Task: estimate the r²SCAN + spin-orbit coupling result for vysotskite (PdS) (P4₂/m) (remark: The undoped crystal's own electrons and holes change the coefficient by 10 μV/K or more up to 10¹⁹ per cm³ at 300 K, up to 10²⁰ at 600 K and up to 10²¹ at 900 K, and the second set's often at heavier doping and lower temperature too. Those values, of which some even have their sign reversed, hang on the gap, and on giving electrons and holes the same relaxation time. r2SCAN usually makes a gap too narrow. HSE06 gives these bands a gap of 0.87 eV).
Answer: undoped conductivity σ divided by scattering time τ at 300 K 0.11 ×10¹⁸ per Ω m s, undoped conductivity σ divided by scattering time τ at 600 K 1.5 ×10¹⁸ per Ω m s and undoped conductivity σ divided by scattering time τ at 900 K 4.4 ×10¹⁸ per Ω m s

Q: What does HSE06 + spin-orbit coupling give for BiSe2 (C2/m)?
A: The undoped conductivity σ divided by scattering time τ at 600 K is 0.00036 ×10¹⁸ per Ω m s and the undoped conductivity σ divided by scattering time τ at 900 K is 0.020 ×10¹⁸ per Ω m s.

Task: estimate the HSE06 + spin-orbit coupling result for CaRh2B2 (Fddd).
Answer: undoped conductivity σ divided by scattering time τ at 300 K 99 ×10¹⁸ per Ω m s, undoped conductivity σ divided by scattering time τ at 600 K 100 ×10¹⁸ per Ω m s and undoped conductivity σ divided by scattering time τ at 900 K 110 ×10¹⁸ per Ω m s

Q: What does r²SCAN + spin-orbit coupling give for Si₂Se (Cmcm) (remark: The undoped crystal's own electrons and holes change the coefficient by 10 μV/K or more up to 10¹⁹ per cm³ at 300 K, up to 10²⁰ at 600 K and up to 10²⁰ at 900 K, and the second set's often at heavier doping and lower temperature too. Those values, of which some even have their sign reversed, hang on the gap, and on giving electrons and holes the same relaxation time. r2SCAN usually makes a gap too narrow. HSE06 gives these bands a gap of 0.50 eV)?
A: The undoped conductivity σ divided by scattering time τ at 300 K is 0.59 ×10¹⁸ per Ω m s, the undoped conductivity σ divided by scattering time τ at 600 K is 2.7 ×10¹⁸ per Ω m s and the undoped conductivity σ divided by scattering time τ at 900 K is 5.4 ×10¹⁸ per Ω m s.

Task: estimate the r²SCAN + spin-orbit coupling result for hexagonal Li3P (P63/mmc) (remark: The undoped crystal's own electrons and holes change the coefficient by 10 μV/K or more up to 10¹⁸ per cm³ at 900 K, and the second set's often at heavier doping and lower temperature too. Those values hang on the gap, and on giving electrons and holes the same relaxation time. r2SCAN usually makes a gap too narrow. HSE06 gives these bands a gap of 1.28 eV).
Answer: a-axis electrical conductivity per relaxation time σ/τ of the undoped material at 600 K 0.00019 ×10¹⁸ per Ω m s, a-axis electrical conductivity per relaxation time σ/τ of the undoped material at 900 K 0.012 ×10¹⁸ per Ω m s, undoped electrical conductivity over relaxation time along the c axis at 600 K 0.00021 ×10¹⁸ per Ω m s and undoped electrical conductivity over relaxation time along the c axis at 900 K 0.013 ×10¹⁸ per Ω m s

Q: What does r²SCAN + spin-orbit coupling give for AgSnVO₅ (C2/c) (remark: The undoped crystal's own electrons and holes change the coefficient by 10 μV/K or more up to 10¹⁸ per cm³ at 900 K, and the second set's often at heavier doping and lower temperature too. Those values hang on the gap, and on giving electrons and holes the same relaxation time. r2SCAN usually makes a gap too narrow. HSE06 gives these bands a gap of 2.76 eV; The holes are so heavy that they may hop rather than move in bands, which the calculation assumes)?
A: The undoped conductivity σ divided by scattering time τ at 900 K is 0.00076 ×10¹⁸ per Ω m s.

Q: What does r²SCAN + spin-orbit coupling give for Ca3Al2Si2 (Immm) (remark: The undoped crystal's own electrons and holes change the coefficient by 10 μV/K or more up to 10²¹ per cm³ at 300 K, up to 10²¹ at 600 K and up to 10²¹ at 900 K, and the second set's often at heavier doping and lower temperature too. Those values, of which some even have their sign reversed, hang on the overlap, and on giving electrons and holes the same relaxation time. r2SCAN can close a real gap. HSE06 gives these bands no gap)?
A: The undoped conductivity σ divided by scattering time τ at 300 K is 140 ×10¹⁸ per Ω m s, the undoped conductivity σ divided by scattering time τ at 600 K is 140 ×10¹⁸ per Ω m s and the undoped conductivity σ divided by scattering time τ at 900 K is 140 ×10¹⁸ per Ω m s.

Task: estimate the HSE06 + spin-orbit coupling result for BaCaMgBi₂ (Cmc2₁).
Answer: undoped conductivity σ divided by scattering time τ at 300 K 0.10 ×10¹⁸ per Ω m s, undoped conductivity σ divided by scattering time τ at 600 K 0.74 ×10¹⁸ per Ω m s and undoped conductivity σ divided by scattering time τ at 900 K 1.8 ×10¹⁸ per Ω m s

Q: What does r²SCAN + spin-orbit coupling give for Zr2NiP2 (P63/mmc) (remark: The undoped crystal's own electrons and holes change the coefficient by 10 μV/K or more up to 10²¹ per cm³ at 300 K, up to 10²¹ at 600 K and up to 10²¹ at 900 K, and the second set's often at heavier doping and lower temperature too. Those values, of which some even have their sign reversed, hang on the overlap, and on giving electrons and holes the same relaxation time. r2SCAN can close a real gap. HSE06 gives these bands no gap)?
A: The a-axis electrical conductivity per relaxation time σ/τ of the undoped material at 300 K is 120 ×10¹⁸ per Ω m s, the a-axis electrical conductivity per relaxation time σ/τ of the undoped material at 600 K is 120 ×10¹⁸ per Ω m s, the a-axis electrical conductivity per relaxation time σ/τ of the undoped material at 900 K is 130 ×10¹⁸ per Ω m s, the undoped electrical conductivity over relaxation time along the c axis at 300 K is 100 ×10¹⁸ per Ω m s, the undoped electrical conductivity over relaxation time along the c axis at 600 K is 110 ×10¹⁸ per Ω m s and the undoped electrical conductivity over relaxation time along the c axis at 900 K is 120 ×10¹⁸ per Ω m s.

Q: What does r²SCAN + spin-orbit coupling give for CuInSnS₄ thiospinel (Imma) (remark: The undoped crystal's own electrons and holes change the coefficient by 10 μV/K or more up to 10¹⁸ per cm³ at 600 K and up to 10¹⁹ at 900 K, and the second set's often at heavier doping and lower temperature too. Those values, of which some even have their sign reversed, hang on the gap, and on giving electrons and holes the same relaxation time. r2SCAN usually makes a gap too narrow. HSE06 gives these bands a gap of 1.32 eV)?
A: The undoped conductivity σ divided by scattering time τ at 600 K is 0.015 ×10¹⁸ per Ω m s and the undoped conductivity σ divided by scattering time τ at 900 K is 0.26 ×10¹⁸ per Ω m s.

Q: What does r²SCAN + spin-orbit coupling give for CdIn₄P₄Se (R3m) (remark: The undoped crystal's own electrons and holes change the coefficient by 10 μV/K or more up to 10¹⁸ per cm³ at 900 K, and the second set's often at heavier doping and lower temperature too. Those values hang on the gap, and on giving electrons and holes the same relaxation time. r2SCAN usually makes a gap too narrow. HSE06 gives these bands a gap of 1.24 eV)?
A: The undoped conductivity σ divided by scattering time τ at 600 K is 0.00064 ×10¹⁸ per Ω m s and the undoped conductivity σ divided by scattering time τ at 900 K is 0.020 ×10¹⁸ per Ω m s.

Q: What does r²SCAN + spin-orbit coupling give for Ba₅BiSbO₂ (P4/mmm) (remark: The undoped crystal's own electrons and holes change the coefficient by 10 μV/K or more up to 10¹⁸ per cm³ at 600 K and up to 10¹⁹ at 900 K, and the second set's often at heavier doping and lower temperature too. Those values, of which some even have their sign reversed, hang on the gap, and on giving electrons and holes the same relaxation time. r2SCAN usually makes a gap too narrow. HSE06 gives these bands a gap of 0.52 eV)?
A: The a-axis electrical conductivity per relaxation time σ/τ of the undoped material at 300 K is 0.0011 ×10¹⁸ per Ω m s, the a-axis electrical conductivity per relaxation time σ/τ of the undoped material at 600 K is 0.071 ×10¹⁸ per Ω m s, the a-axis electrical conductivity per relaxation time σ/τ of the undoped material at 900 K is 0.37 ×10¹⁸ per Ω m s, the undoped electrical conductivity over relaxation time along the c axis at 300 K is 0.0018 ×10¹⁸ per Ω m s, the undoped electrical conductivity over relaxation time along the c axis at 600 K is 0.13 ×10¹⁸ per Ω m s and the undoped electrical conductivity over relaxation time along the c axis at 900 K is 0.76 ×10¹⁸ per Ω m s.

Q: What does r²SCAN + spin-orbit coupling give for Ag₂SnSe₃ (Imm2) (remark: The undoped crystal's own electrons and holes change the coefficient by 10 μV/K or more up to 10²⁰ per cm³ at 300 K, up to 10²⁰ at 600 K and up to 10²⁰ at 900 K, and the second set's often at heavier doping and lower temperature too. Those values, of which some even have their sign reversed, hang on the overlap, and on giving electrons and holes the same relaxation time. r2SCAN can close a real gap)?
A: The undoped electrical conductivity over relaxation time along the c axis at 300 K is 1.8 ×10¹⁸ per Ω m s, the undoped electrical conductivity over relaxation time along the c axis at 600 K is 3.9 ×10¹⁸ per Ω m s and the undoped electrical conductivity over relaxation time along the c axis at 900 K is 6.3 ×10¹⁸ per Ω m s.

Task: estimate the r²SCAN + spin-orbit coupling result for LaAuTeS (R3̄m) (remark: The undoped crystal's own electrons and holes change the coefficient by 10 μV/K or more up to 10¹⁹ per cm³ at 300 K, up to 10²⁰ at 600 K and up to 10²⁰ at 900 K, and the second set's often at heavier doping and lower temperature too. Those values, of which some even have their sign reversed, hang on the gap, and on giving electrons and holes the same relaxation time. r2SCAN can close a real gap).
Answer: undoped conductivity σ divided by scattering time τ at 300 K 2.1 ×10¹⁸ per Ω m s, undoped conductivity σ divided by scattering time τ at 600 K 4.8 ×10¹⁸ per Ω m s and undoped conductivity σ divided by scattering time τ at 900 K 7.4 ×10¹⁸ per Ω m s

Task: estimate the r²SCAN + spin-orbit coupling result for PbUO4 (Pbcm).
Answer: a-axis electrical conductivity per relaxation time σ/τ of the undoped material at 900 K 0.0027 ×10¹⁸ per Ω m s, intrinsic b-axis conductivity per unit relaxation time (σ_b/τ) at T = 900 K 0.0031 ×10¹⁸ per Ω m s and undoped electrical conductivity over relaxation time along the c axis at 900 K 0.0022 ×10¹⁸ per Ω m s

Q: What does r²SCAN + spin-orbit coupling give for CsAgCl₃ (I4/mmm) (remark: The undoped crystal's own electrons and holes change the coefficient by 10 μV/K or more up to 10²¹ per cm³ at 300 K, up to 10²¹ at 600 K and up to 10²¹ at 900 K, and the second set's often at heavier doping and lower temperature too. Those values, of which some even have their sign reversed, hang on the overlap, and on giving electrons and holes the same relaxation time. r2SCAN can close a real gap. HSE06 gives these bands no gap)?
A: The a-axis electrical conductivity per relaxation time σ/τ of the undoped material at 300 K is 110 ×10¹⁸ per Ω m s, the a-axis electrical conductivity per relaxation time σ/τ of the undoped material at 600 K is 110 ×10¹⁸ per Ω m s, the a-axis electrical conductivity per relaxation time σ/τ of the undoped material at 900 K is 110 ×10¹⁸ per Ω m s, the undoped electrical conductivity over relaxation time along the c axis at 300 K is 59 ×10¹⁸ per Ω m s, the undoped electrical conductivity over relaxation time along the c axis at 600 K is 61 ×10¹⁸ per Ω m s and the undoped electrical conductivity over relaxation time along the c axis at 900 K is 63 ×10¹⁸ per Ω m s.

Q: What does r²SCAN + spin-orbit coupling give for BaAuAs (P6₃/mmc) (remark: The undoped crystal's own electrons and holes change the coefficient by 10 μV/K or more up to 10²⁰ per cm³ at 300 K, up to 10²⁰ at 600 K and up to 10²⁰ at 900 K, and the second set's often at heavier doping and lower temperature too. Those values, of which some even have their sign reversed, hang on the overlap, and on giving electrons and holes the same relaxation time. r2SCAN can close a real gap)?
A: The undoped conductivity σ divided by scattering time τ at 300 K is 18 ×10¹⁸ per Ω m s, the undoped conductivity σ divided by scattering time τ at 600 K is 21 ×10¹⁸ per Ω m s and the undoped conductivity σ divided by scattering time τ at 900 K is 25 ×10¹⁸ per Ω m s.

Task: estimate the HSE06 + spin-orbit coupling result for AgIrS₂ (P2₁/m).
Answer: relaxation-time-normalized electrical conductivity of the undoped crystal along its most conductive axis at 900 K 0.00032 ×10¹⁸ per Ω m s, undoped conductivity-to-relaxation-time ratio in the second most conductive principal direction at 900 K 0.00028 ×10¹⁸ per Ω m s and undoped electrical conductivity over relaxation time along the third principal axis at 900 K 0.00025 ×10¹⁸ per Ω m s

Q: What does HSE06 + spin-orbit coupling give for Ag₂GeO₃ (Cmc2₁)?
A: The a-axis electrical conductivity per relaxation time σ/τ of the undoped material at 600 K is 5.4e-05 ×10¹⁸ per Ω m s, the a-axis electrical conductivity per relaxation time σ/τ of the undoped material at 900 K is 0.0049 ×10¹⁸ per Ω m s, the intrinsic b-axis conductivity per unit relaxation time (σ_b/τ) at T = 600 K is 6.8e-05 ×10¹⁸ per Ω m s, the intrinsic b-axis conductivity per unit relaxation time (σ_b/τ) at T = 900 K is 0.0065 ×10¹⁸ per Ω m s, the undoped electrical conductivity over relaxation time along the c axis at 600 K is 6e-05 ×10¹⁸ per Ω m s and the undoped electrical conductivity over relaxation time along the c axis at 900 K is 0.0057 ×10¹⁸ per Ω m s.

Task: estimate the HSE06 + spin-orbit coupling result for Hf2Ni2GaSb (I-42d).
Answer: undoped conductivity σ divided by scattering time τ at 300 K 0.00010 ×10¹⁸ per Ω m s, undoped conductivity σ divided by scattering time τ at 600 K 0.056 ×10¹⁸ per Ω m s and undoped conductivity σ divided by scattering time τ at 900 K 0.62 ×10¹⁸ per Ω m s

Task: estimate the r²SCAN + spin-orbit coupling result for HfS₂ (P2₁/m).
Answer: relaxation-time-normalized electrical conductivity of the undoped crystal along its most conductive axis at 900 K 0.0016 ×10¹⁸ per Ω m s, undoped conductivity-to-relaxation-time ratio in the second most conductive principal direction at 900 K 0.00078 ×10¹⁸ per Ω m s and undoped electrical conductivity over relaxation time along the third principal axis at 900 K 0.00052 ×10¹⁸ per Ω m s

Task: estimate the r²SCAN + spin-orbit coupling result for BaLaCuSe₃ (Cmcm).
Answer: undoped conductivity σ divided by scattering time τ at 900 K 0.0012 ×10¹⁸ per Ω m s

Task: estimate the r²SCAN + spin-orbit coupling result for Cu2MgSiSe2S2 (Fmm2).
Answer: a-axis electrical conductivity per relaxation time σ/τ of the undoped material at 900 K 0.00031 ×10¹⁸ per Ω m s, intrinsic b-axis conductivity per unit relaxation time (σ_b/τ) at T = 900 K 0.00024 ×10¹⁸ per Ω m s and undoped electrical conductivity over relaxation time along the c axis at 900 K 0.00023 ×10¹⁸ per Ω m s

Q: What does r²SCAN + spin-orbit coupling give for AuGaO₂ (R3̄m) (remark: The undoped crystal's own electrons and holes change the coefficient by 10 μV/K or more up to 10¹⁸ per cm³ at 300 K, up to 10²⁰ at 600 K and up to 10²⁰ at 900 K, and the second set's often at heavier doping and lower temperature too. Those values hang on the gap, and on giving electrons and holes the same relaxation time. r2SCAN usually makes a gap too narrow. HSE06 gives these bands a gap of 0.94 eV)?
A: The a-axis electrical conductivity per relaxation time σ/τ of the undoped material at 300 K is 0.081 ×10¹⁸ per Ω m s, the a-axis electrical conductivity per relaxation time σ/τ of the undoped material at 600 K is 1.2 ×10¹⁸ per Ω m s, the a-axis electrical conductivity per relaxation time σ/τ of the undoped material at 900 K is 3.8 ×10¹⁸ per Ω m s, the undoped electrical conductivity over relaxation time along the c axis at 300 K is 0.066 ×10¹⁸ per Ω m s, the undoped electrical conductivity over relaxation time along the c axis at 600 K is 1.1 ×10¹⁸ per Ω m s and the undoped electrical conductivity over relaxation time along the c axis at 900 K is 3.7 ×10¹⁸ per Ω m s.